First-principles data

Calculations on tetragonal Sn (space group I4<sub>1</sub>/amd, tetragonal) (A5 (β-Sn) structure, shear system (110)[001], other stress components free to relax) with RPBE (remark: so low a stress is rough, and there may be a later peak) yield a shear stress (true) at 1.4% applied shear strain of 0.26 GPa, a shear stress (true) at 3.5% applied shear strain of 0.62 GPa and a shear stress (true) at 7% applied shear strain of 1.11 GPa.

Calculations on Ni3Sn4 (space group C2/m) (Ni3Sn4-type structure, axes b < c < a, β = 105°, in shear on (010) along [001], other stresses relaxed) with RPBE yield a shear stress (true) at 21% applied shear strain of 6.53 GPa, a shear stress (true) at 22.8% applied shear strain of 6.43 GPa and a shear stress (true) at 24.5% applied shear strain of 6.14 GPa.

With RPBE, we obtain for tetragonal VAl<sub>3</sub> (space group I4/mmm, tetragonal) (D0₂₂, (010)[100] shear, other stress components relaxed) a shear stress (true) at 21% applied shear strain of 20.4 GPa, a shear stress (true) at 24.5% applied shear strain of 20.9 GPa and a shear stress (true) at 28% applied shear strain of 20.5 GPa.

Calculations on hexagonal Os (space group P6<sub>3</sub>/mmc, hexagonal) (under (0001)[2-1-10] shear, all other stress components relaxed) with DFT (PBEsol) yield a shear stress (true) at 1.4% applied shear strain of 3.88 GPa, a shear stress (true) at 3.5% applied shear strain of 9.55 GPa and a shear stress (true) at 7% applied shear strain of 18.0 GPa.

With DFT (PBEsol), we obtain for cubic RuSi (space group Pm-3m, cubic) (under (110)[1-11] shear, all other stress components relaxed) (remark: past the first instability in r2SCAN) a shear stress (true) at 14% applied shear strain of 16.8 GPa, a shear stress (true) at 17.5% applied shear strain of 18.4 GPa, a shear stress (true) at 19.7% applied shear strain of 18.6 GPa, a shear stress (true) at 21% applied shear strain of 18.5 GPa, a shear stress (true) at 22.8% applied shear strain of 18.2 GPa and a shear stress (true) at 24.5% applied shear strain of 17.7 GPa.

Calculations on cubic RhAl (space group Pm-3m, cubic) (under (110)[1-11] shear, all other stress components relaxed) with RPBE yield a shear stress (true) at 21% applied shear strain of 10.8 GPa, a shear stress (true) at 24.5% applied shear strain of 11.7 GPa, a shear stress (true) at 28% applied shear strain of 12.1 GPa and a shear stress (true) at 31.5% applied shear strain of 11.8 GPa.

With optB88-vdW, we obtain for hexagonal WS<sub>2</sub> (space group P6<sub>3</sub>/mmc, hexagonal) (2H, (0001)[1-100] shear, all other stress components relaxed) (remark: past the peak, where the crystal may have given way) a shear stress (true) at 5.7% applied shear strain of 0.47 GPa.

With r2SCAN meta-GGA, we obtain for BeSe (space group F-43m) (in shear on (111) along [1-10], other stresses relaxed) a shear stress (true) at 21% applied shear strain of 8.11 GPa, a shear stress (true) at 24.5% applied shear strain of 8.92 GPa, a shear stress (true) at 28% applied shear strain of 9.58 GPa, a shear stress (true) at 31.5% applied shear strain of 10.1 GPa, a shear stress (true) at 35% applied shear strain of 10.5 GPa and a shear stress (true) at 36.8% applied shear strain of 10.5 GPa.

Calculations on tetragonal SiO<sub>2</sub> (space group P4<sub>1</sub>2<sub>1</sub>2, tetragonal) (low cristobalite, (010)[100] shear, all other stress components relaxed) with r2SCAN meta-GGA (remark: past the first instability in r2SCAN) yield a shear stress (true) at 56% applied shear strain of 17.0 GPa.

With r2SCAN meta-GGA, we obtain for ZrC (space group Fm-3m) (in shear on (111) along [11-2], other stresses relaxed) a shear stress (true) at 1.4% applied shear strain of 2.47 GPa, a shear stress (true) at 3.5% applied shear strain of 6.25 GPa, a shear stress (true) at 7% applied shear strain of 12.6 GPa, a shear stress (true) at 10.5% applied shear strain of 18.8 GPa and a shear stress (true) at 14% applied shear strain of 24.7 GPa.

With RPBE, we obtain for AlAs (space group F-43m) (in shear on (110) along [001], other stresses relaxed) a shear stress (true) at 1.4% applied shear strain of 0.71 GPa, a shear stress (true) at 3.5% applied shear strain of 1.77 GPa, a shear stress (true) at 7% applied shear strain of 3.54 GPa, a shear stress (true) at 10.5% applied shear strain of 5.30 GPa, a shear stress (true) at 14% applied shear strain of 7.03 GPa and a shear stress (true) at 17.5% applied shear strain of 8.72 GPa.

With RPBE, we obtain for hexagonal Co (space group P6<sub>3</sub>/mmc, hexagonal) ([1-100] shear on (0001) at fixed hydrostatic p = 4 GPa, other σ<sub>ij</sub> relaxed, σ and ε taken with respect to the unsheared state at p) a shear stress (true) at 8.8% applied shear strain of 6.01 GPa, a shear stress (true) at 9.6% applied shear strain of 5.86 GPa and a shear stress (true) at 10.5% applied shear strain of 5.48 GPa.

Calculations on VN (space group Fm-3m) (in shear on (110) along [1-10], other stresses relaxed) with DFT (PBEsol) (remark: in r2SCAN the structure is unstable, or nearly so, even before it's strained) yield a shear stress (true) at 21% applied shear strain of 30.9 GPa and a shear stress (true) at 24.5% applied shear strain of 30.0 GPa.

With RPBE, we obtain for cubic AlP (space group F-43m, cubic) (under (111)[11-2] shear, all other stress components relaxed) a shear stress (true) at 21% applied shear strain of 5.45 GPa, a shear stress (true) at 24.5% applied shear strain of 5.93 GPa, a shear stress (true) at 28% applied shear strain of 6.32 GPa, a shear stress (true) at 31.5% applied shear strain of 6.63 GPa, a shear stress (true) at 35% applied shear strain of 6.73 GPa and a shear stress (true) at 38.5% applied shear strain of 6.72 GPa.

With DFT (PBEsol), we obtain for cubic FeAl (space group Pm-3m, cubic) (under (110)[001] shear, all other stress components relaxed) (remark: past the first instability in r2SCAN) a shear stress (true) at 17.5% applied shear strain of 21.1 GPa, a shear stress (true) at 21% applied shear strain of 22.5 GPa, a shear stress (true) at 24.5% applied shear strain of 23.0 GPa, a shear stress (true) at 28% applied shear strain of 22.8 GPa and a shear stress (true) at 31.5% applied shear strain of 22.1 GPa.

With RPBE, we obtain for MoSi2 (space group P6222) (C40 structure, in shear on (0001) along [01-10], other stresses relaxed) (remark: treated as a metal, though r2SCAN gives it a small gap) a shear stress (true) at 1.4% applied shear strain of 1.94 GPa, a shear stress (true) at 3.5% applied shear strain of 4.84 GPa, a shear stress (true) at 7% applied shear strain of 9.58 GPa, a shear stress (true) at 10.5% applied shear strain of 14.1 GPa, a shear stress (true) at 14% applied shear strain of 18.1 GPa and a shear stress (true) at 17.5% applied shear strain of 21.5 GPa.